Simulation summary

Calculations on the gas-phase reaction cod → cyclo[CH2CHCHCH2CHCHCHCH] + H2 (cod: 1,5-cyclooctadiene) with optB88-vdW//PBE0-D3(BJ) (remark: not checked against measurements) yield a reaction enthalpy at 298 K of 90.2 kJ mol⁻¹.
Calculations on an O atom (bonded to C; one of 4 alike) of intact adsorbed Cr(CO)6 on bare Si(100), with buckled dimers (p(2×2)) (coverage 0.85 per nm²) with r²SCAN ΔSCF on r²SCAN+rVV10 geometries (remark: not checked against measurements; less sure, as electrons probably drifted into a level that the hole pulls down) yield an O 1s XPS chemical shift referenced to the O atom bonded to C in the free Cr(CO)6 molecule of -1.30 eV and a final-state effect on the O 1s core-electron binding energy shift from O bonded to C in gaseous Cr(CO)6 of -1.35 eV.
Calculations on gaseous SnCl2(NMe2) (name: dichloro(dimethylamido)tin) with ωB97X-D3(BJ) yield a zero point energy (ZPE) of 2.242 eV.
Calculations on an O atom (bonded to 1 Ga and 2 Zn; 3.89 Å from the defect) at an O vacancy holding one H (charge +1; as H on metal; the missing O was bonded to 2 Ga and 1 Zn; nearest metals Ga at 1.7 Å, Zn at 2.9 Å, Ga at 3.0 Å, Zn at 3.4 Å and Zn at 3.4 Å) in amorphous Ga-Zn-O with Ga:Zn = 1:2 with DFT (r2SCAN) (remark: such values missed their lab check; a learned potential made the glass) yield a C_Q (e²qQ/h) of ¹⁷O of 5.11 MHz and a ηQ of 0.03.
With DFT (r2SCAN), we obtain for an unsupported 0.41-nm-thick nanosheet with (100) faces, made of cubic Ag in Fm-3m (2 atomic layers, 300 K, current along [011]) (remark: not checked against measurements) a ballistic conductance divided by width (Gb/W) of 5.33 G₀/nm, a ballistic conductance per unit cross-sectional area of 1.01 ×10¹⁵ S/m², a ballistic conductance per area normalized to the bulk value of 1.11 and a σ/σ_bulk in the constant relaxation time approximation with τ = τ_bulk of 1.08.
Calculations on the gas-phase ion-pair formation e⁻ + GaMe2(NSi2H6) → GaMe2⁺ + NSi2H6⁻ + e⁻ with B2GP-PLYP-D3(BJ)//ωB97X-D3(BJ) (remark: not checked against measurements) yield a thermochemical threshold at 0 K of 7.36 eV.
With ωB97M-V//ωB97X-D3(BJ), we obtain for the gas-phase dissociative electron attachment e⁻ + InCl(OiPr) → In(OiPr)⁻ + Cl (remark: not checked against measurements) a thermochemical threshold at 0 K of 1.88 eV.
Calculations on a surface Ga atom (bonded to 3 O, and to Cl of the adsorbate; 1.2 Å below the adsorbate-free surface's top heavy atom) beside reacted SiHCl3 (split into Cl2HSi (on O) and Cl (on Ga)) on amorphous InGaZnO4 with 6.9 OH per nm² (coverage 0.86 per nm²) with r²SCAN on r²SCAN+rVV10 geometries (remark: one small patch, and a learned potential made the glass; the surface is metastable, as it has a lower form; other products may be lower) yield a Q_Bader of Ga (ground state) of 1.83 e and a Bader charge on Ga in the core-hole state, including the charge of the hole of 2.19 e.
Calculations on orthorhombic Ni2Si with RPBE (remark: not checked against measurements) yield a SF, summed over both spins of 25.4 Å⁻², a Fermi velocity averaged over the Fermi surface of 4.24 ×10⁵ m/s and an electronic density of states at the Fermi energy, N(EF) of 0.559 states/(eV atom).
With LAK on r²SCAN geometries, we obtain for a Zn atom (bonded to 4 O; 3.24 Å from the defect) at an O vacancy (charge 0; the missing O was bonded to 1 Ga and 2 Zn; nearest metals Ga at 1.6 Å, Zn at 1.7 Å, Zn at 1.7 Å, Zn at 3.0 Å and Zn at 3.2 Å) in In-Ga-Zn oxide (amorphous, 5:1:3 metal atomic ratio) (remark: such values missed their lab check; a learned potential made the glass) a ⁶⁷Zn quadrupole coupling constant (C_Q) of 26.2 MHz.
Calculations on a Ni substitutional on Si (Ni_Si) in 4H-SiC (4H polytype, charge -1, spin 3/2, on the hexagonal site of Si, about C3v symmetry, nucleus: C with 4 Si at 1.87 to 1.90 Å, 4.76 Å from the atom with the most spin, mean of 6 alike) with hybrid DFT (HSE06) yield a ¹³C isotropic hyperfine parameter a_iso of 2.96 MHz, a b(¹³C) (where A∥ = a + 2b) of 0.84 MHz, a net spin within the atom's Voronoi cell of 0.019 electrons, a local s-channel spin population (PAW-sphere projection) of 0.002 electrons and a p-orbital spin population in the atom's PAW sphere of 0.011 electrons.
Calculations on HF adsorbed on the clean anatase TiO2(101) surface (coverage 0.86 per nm², intact) with HSE06-D3//r²SCAN+rVV10 (remark: not checked against measurements) yield an adsorbate binding energy Eb (more negative = stronger binding) of -0.56 eV.
Calculations on gaseous MoHF⁻ (sextet, anion of: fluorohydridomolybdenum) with ωB97M-V//ωB97X-D3(BJ) yield an electronic spin-state splitting E_quartet − E_sextet of 0.43 eV.
With RPBE//rev-vdW-DF2, we obtain for decomposition of surface-bound cyclo[C(C(CH2)(CH3))CHCHC(CH3)CHCH] to adsorbed cyclo[C(C(CH)(CH3))CHCHC(CH3)CHCH] and adsorbed H over Ru(10-11) an Ea from the adsorbed reactant of 0.43 eV and an apparent activation energy relative to the gas-phase reactant of -1.09 eV.
With r²SCAN+rVV10, we obtain for the removal of one surface atom as CH4(g) on originally adsorbate-free diamond(100) with rows of non-buckled dimers in 2×1 order, with 19.8 H nm⁻² added by adsorption (1.01 nm² cell) (remark: not checked against measurements; a rebuilt layer, which a real surface needn't reach; an upper bound; r2SCAN+rVV10's magnetism here may be an artefact) an energy required for removal at the least strongly held site found, any ligands being taken from the surface of 0.81 eV.
Calculations on the etch step H(g) → H (on the site's neighbour Si), with none of the surface's bonds parted (the first reaction of H• near the Si-Si back bond of (*Si)2SiH2; once the site has reacted with 1 H2) on (2×1) Si0.5Ge0.5(100) with one hydrogen atom chemisorbed on each atom of the surface dimers (at a site with one Si that starts bonded to Si at 2.35, Si at 2.36, Si at 2.39 and Ge at 2.41 Å, 1.22 nm² cell) with r²SCAN+rVV10 (remark: one random arrangement of the alloy) yield a change in surface-normal dipole per cell with products adsorbed vs. the pre-reaction surface (outward positive) of -0.05 e Å.
Calculations on monoclinic Ga3Pd7 in C2/m (r2SCAN structure, axes b < c < a) with PBEsol + Boltzmann transport with a constant mean free path (remark: the same calculation in r2SCAN missed its lab check; so anisotropic that a polycrystal's value can lie far from the mean) yield an apparent carrier conc. n_Hall at 295 K (from magnitude of avg. RH) of 10.0 ×10²² cm⁻³ and a Hall mobility per nanometre of carrier mean free path (T = 295 K) of 0.316 cm²/Vs.
Calculations on solid Ni(C7H14NS2)2 (C7H14NS2 has SMILES CCCCN(CC)C(=S)[S-]) (molecular crystal, space group P21/c, 2 formula units per primitive cell) with PBE0-D4//rev-vdW-DF2 (remark: the same calculation in rev-vdW-DF2 missed its lab check on differences between like compounds; melting and decomposition are ignored; this method overstates metal-organics' vapor pressures, on average over tenfold; a very soft mode may overstate the entropy and pressure) yield a log10(p_vap/Pa) at 25 °C of -8.8, a log10(p_vap/Pa) at 200 °C of 2.2, a log10(p_vap/Pa) at 250 °C of 3.9, a log10(p_vap/Pa) at 300 °C of 5.4 and a sublimation temperature T_sub at a vapour pressure of 1 mmHg of 472 K.
Calculations on the reaction N-H* + HfCpCl3 → N-Hf(C5H5)Cl2* + HCl (HfCpCl3 = trichloro(cyclopentadienyl)hafnium) at a full inhibitor layer of acetylacetone (enol) (bound by Hacac + NH2* → C5H7O2* + NH3; 3.4 per nm²), less one molecule per cell, on amorphous Si3N4 with 4.3×10¹⁴ cm⁻² NH2 and 4.3×10¹⁴ cm⁻² NH (1.16 nm² cell) with r²SCAN+rVV10 (remark: not checked against measurements; its edge-sharing tetrahedra may be unusually reactive; one patch of a glass that a learned potential made; the separated products may be too high; the slab has a lower form) yield a reaction energy from the separated reactants to the separated products of 1.34 eV.
With HISS + transition-state theory with r²SCAN prefactors, we obtain for H interstitial in amorphous Ga-Zn-O (Ga:Zn = 1:5) (150-atom sample no. 4) (remark: a learned potential made the glass; the activation energy is too high, to judge by measurements) a log10 defect diffusivity (cm²/s), 100 °C, EF at conduction band minimum, trapping at q = -1 of -15.9, a log10 defect diffusivity (cm²/s), 200 °C, EF at conduction band minimum, trapping at q = -1 of -12.9, a log10 defect diffusivity (cm²/s), 300 °C, EF at conduction band minimum, trapping at q = -1 of -10.9 and a log10 defect diffusivity (cm²/s), 400 °C, EF at conduction band minimum, trapping at q = -1 of -9.6.
Calculations on an isolated pair of neutral S and Kr atoms (lowest electronic state found, spin-unrestricted) with scalar-relativistic r²SCAN yield an excess of α over β electrons at an interatomic distance of 3 Å of 2 and an excess of α over β electrons at an interatomic distance of 3.25 Å of 2.
Calculations on (cyclopentadienyl)tris(dimethylamido)hafnium adsorbed on a full inhibitor layer of ethanol (bound by EtOH + OH* → C2H5O* + H2O; 5.9 per nm²) on amorphous HfO2 with 6.7 OH per nm² (1.19 nm² cell) with ωB97M-V//r²SCAN+rVV10 (remark: not checked against measurements; one patch of a glass that a learned potential made) yield an energy of molecular adsorption, with negative values meaning bound of -0.90 eV.
Calculations on gaseous SiCl(PH3) (name: chloro(phosphine)silicon) with ωB97M-V//ωB97X-D3(BJ) (remark: not checked against measurements) yield an ionization energy (adiabatic) of 6.46 eV.
Calculations on the gas-phase dissociative electron attachment e⁻ + FeF2(CO)3 → FeF(CO)3 + F⁻ with B2GP-PLYP-D3(BJ)//ωB97X-D3(BJ) (remark: not checked against measurements; a ground state's spin is unsure; spin-contaminated) yield a thermochemical threshold at 0 K of 0.59 eV.
Calculations on N on O's site in amorphous In-Ga-Zn oxide (In:Ga:Zn = 1:3:2) (at an O site originally bonded to Ga at 1.84 Å, Zn at 1.98 Å, Ga at 2.01 Å, Zn at 2.16 Å) with DD-PBE0 (remark: a learned potential made the glass; not checked against measurements, and a related check on crystals missed; a single hole may be bound too weakly; one site in one model) yield a donor level (+/0) below Ec of 1.15 eV, an acceptor level (0/-) below Ec of 1.87 eV, a donor level (+/0) above Ev of 2.83 eV and an acceptor level (0/-) above Ev of 2.11 eV.
Calculations on a single Al adatom at a B-type step on Al(111) with Si in every other edge site with transition-state theory on r²SCAN+rVV10 (remark: this method missed its lab check on barriers; the added element's arrangement is assumed; only a scale, as the barrier is under 3 kT) yield a jump rate per path over the step edge to the lower terrace at 25 °C of 1.6e+12 s⁻¹, a jump rate per path over the step edge to the lower terrace at 100 °C of 1.7e+12 s⁻¹, a jump rate per path over the step edge to the lower terrace at 250 °C of 2e+12 s⁻¹ and a jump rate per path over the step edge to the lower terrace at 400 °C of 2.1e+12 s⁻¹.
Calculations on the reaction O-H* + HfCl4 → O-HfCl3* + HCl on non-crystalline RuO2 skin on Ru(0001) carrying 3.8 OH groups per nm² (native oxide of ruthenium, modelled) (1.57 nm² cell) with r²SCAN+rVV10 (remark: this method missed its lab check on barriers; a structure isn't fully relaxed; includes a change of the surface's moments; one patch of a glass that a learned potential made) yield an energy barrier with respect to the adsorbed state of 1.12 eV.
With rev-vdW-DF2//r²SCAN+rVV10, we obtain for the reaction O-H* + MoO2Cl2 → O-MoO2Cl* + HCl at a full inhibitor layer of (dimethylamino)trimethylsilane (bound by SiMe3(NMe2) + H* → SiC3H9* + C2H7N; 2.8 per nm²), less one molecule per cell, on amorphous SiO2 with 4.1 OH per nm² (1.45 nm² cell) (remark: not checked against measurements; one patch of a glass that a learned potential made; the slab has a lower form) an ETS relative to the separated reactants of 0.39 eV, an energy barrier with respect to the adsorbed state of 0.74 eV, a ΔE, separated reactants → adsorbed products of -0.05 eV and a reaction energy from the separated reactants to the separated products of 0.23 eV.
Calculations on the band of the Ga-O stretch of OH2 bonded to Ga (mixed with the torsion of OH bonded to Ga; 3 modes per cell) on GaN(0001) with Ga on-top site coverages θ(OH) = 0.75 and θ(H2O) = 0.25 (1.0 nm² cell) with DFT-PBEsol (remark: the slab has an unscreened polarization field) yield an average bond length for the stretching mode of 1.927 Å.
With DFT (r2SCAN), we obtain for the fcc Cu(111) / C49 HfSi2(001) junction (listed from the bottom up, matched at 19:4 surface cells, strained by up to 1.9%, each crystal's close-packed rows turned from the last one's by 1°) (remark: an idealized interface) an interface interlayer spacing, Cu below, HfSi2 above of 2.05 Å, a minimum Cu-Si interatomic distance, lower Cu to upper HfSi2 of 2.23 Å and a minimum Cu-Hf interatomic distance, lower Cu to upper HfSi2 of 2.57 Å.
With optB88-vdW//rev-vdW-DF2, we obtain for the IrF6 + AlH3 → IrF5 + AlH3F reaction with all species adsorbed on Al/Ir-terminated IrAl(110) (remark: this method puts whole depositions too far uphill; the surface itself rearranges; a bond is so stretched that an adsorbate may be little more than its pieces) a ΔE of reaction with adsorbates at infinite separation of -3.23 eV.
Calculations on an O atom (bonded to 3 Ga at 1.84 to 1.87 Å) in a-Ga2O3 (defect-free, quenched sample 4) with LAK on r²SCAN geometries (remark: such values missed their lab check; a learned potential made the glass) yield a C_Q (e²qQ/h) of ¹⁷O of 5.41 MHz.